First-principles data

rev-vdW-DF2 run on Pd4Au3Sn (I4/mmm), (100) surface, 4.2 Å film (remark: doubtful) finished: density of states within about 0.2 eV of the Fermi level = 0.587 states/eV per atom
DFT-r2SCAN run on Zr2NiP2 (P63/mmc), (11-20) surface, 5.6 Å film finished: density of states within about 0.2 eV of the Fermi level = 0.539 states/eV per atom
WC run on L12 Fe3Ni, (111) face, 4.0-Å-thick slab finished: density of states within about 0.2 eV of the Fermi level = 1.159 states/eV per atom, spin polarisation near the Fermi level = -68.43 %, largest spin moment on one atom = 2.693 μB
DFT-PBEsol run on In1 Ni3 (I4/mmm, #139), (100) face, 7.5-Å-thick slab finished: density of states within about 0.2 eV of the Fermi level = 1.405 states/eV per atom
BEEF-vdW run on Ge2 Ti2 W1 (P4/mbm, #127) finished: density of states within about 0.2 eV of the Fermi level = 0.395 states/eV per atom
DFT-r2SCAN run on Ir1 Sc1 Sn1 (P-62m, #189) finished: density of states within about 0.2 eV of the Fermi level = 0.498 states/eV per atom
N12 run on Ag1 Au2 Nb1 (R3m, #160) finished: density of states within about 0.2 eV of the Fermi level = 0.639 states/eV per atom, mean Fermi velocity = 5.076 10⁵ m/s
DFT-HSE06 run on In5 Ti2 Zr1 (I4/mmm, #139) finished: density of states within about 0.2 eV of the Fermi level = 0.361 states/eV per atom
r2SCAN+SOC run on Cu1 Si1 Sr2 (R3m, #160), (11-20) face, 10.4-Å-thick slab finished: density of states within about 0.2 eV of the Fermi level = 0.629 states/eV per atom
DFT-PBEsol run on Al1 Cu1 Pd2 (I4/mmm, #139), (100) face, 10.0-Å-thick slab finished: density of states within about 0.2 eV of the Fermi level = 0.367 states/eV per atom
WC run on Hf1 N5 Ti2 V2 (I4/mmm, #139), (001) face, 10.6-Å-thick slab finished: density of states within about 0.2 eV of the Fermi level = 0.624 states/eV per atom
TM run on Ca2Rh (I4/mcm) finished: density of states within about 0.2 eV of the Fermi level = 0.589 states/eV per atom